Calculated properties

p(2×2)-reconstructed Si(100) slab (initially adsorbate-free, tilted dimers) with Cl added at a surface density of 8.5 nm⁻², recoil ejection of SiCl2 from the surface, one run with SiCl<sub>2</sub> recoiling as a unit at an initial 6.226 eV along the outward normal, bound to the surface by 2 Si–Si bonds, its Si starting 3.57 Å below the uppermost atom, 1.18 nm² supercell at 0 K; r2SCAN molecular dynamics; m(SiCl<sub>2</sub>) within the atomic spheres at t = 401.81 fs 0.00 Bohr magnetons; m(SiCl<sub>2</sub>) within the atomic spheres at t = 489.25 fs 0.00 Bohr magnetons; m(SiCl<sub>2</sub>) within the atomic spheres at t = 572.72 fs 0.00 Bohr magnetons